Q: What does ωB97X-D3(BJ) give for the reactant-side complex (gas-phase ligand exchange, GaH2F + BH3 → GaH3 + BH2F) (S = 0)?
A: The S − S(separated reactants) at 298 K and 1 bar is -137.4 J/(mol K), the r_Ga–B (extra reactant–reactant bond) is 2.16 Å, the Mayer bond index of the additional Ga–B bond joining the two reactants is 0.37, the r_H–B (extra reactant–reactant bond) is 1.29 Å, the Mayer bond index of the additional H–B bond joining the two reactants is 0.51 and the net Hirshfeld charge on the first reactant moiety is 0.17 e.

Q: What does BEEF-vdW on rev-vdW-DF2 geometries give for an ordered monolayer of the thiol C11H24OS (R-SH → RS* + ½ H2, R = 11-hydroxyundecyl) on bare Ag(111) (5.56 molecules per nm², 2 per cell) (remark: not checked against measurements; without the metal adatoms that real thiolates bind)?
A: The monolayer formation energy per molecule from the uncoated substrate and the vapor (negative values favorable) is -1.00 eV.

Task: estimate the r2SCAN on r2SCAN+rVV10 geometries result for intact adsorbed MoOCl4 on bare CoSi2(111), ending in a Si-Co-Si trilayer (coverage 0.91 per nm²) (remark: partly dissociated, with a bond stretched by over 18%; at best metastable, as a reacted form is lower).
Answer: surface work function in the presence of the adsorbate 5.59 eV

Q: What does DD-PBE0 on HSE06 geometries give for Ca on Ga's site next to Mn on Ga's site in wurtzite GaN in P63mc (charge +1, spin 1, about Cs symmetry, nucleus: Ca with 4 N at 2.21 to 2.29 Å, part of the defect, 3.18 Å from the atom with the most spin) (remark: the isotropic part lacks core polarization)?
A: The isotropic hyperfine coupling constant a_iso of ⁴³Ca is -1.66 MHz and the anisotropic ⁴³Ca hyperfine constant b (A∥ = a + 2b) is -0.17 MHz.